transition-state theory on rev-vdW-DF2//r2SCAN+rVV10 (no better than guessing on published processes) predicts that the initial uptake of triethylaluminium after the inhibitor (dimethylamino)trimethylsilane (100 Pa; a full layer wherever it stays) on bare tungsten(110) versus amorphous SiO2, OH coverage 4.1 nm⁻² (precursor pressure at the surface 10 Pa) (remark: this method missed its lab check on sticking probabilities; first steps on ideal surfaces, not a film's selectivity; one patch of a glass that a learned potential made; the slab has a lower form; this approach missed its lab check on selectivity; uptake on SiO2 may be too high; uptake on W(110) is rough) has a log10 of the relative uptake rate on W(110) versus SiO2 at 150 °C of 13.2.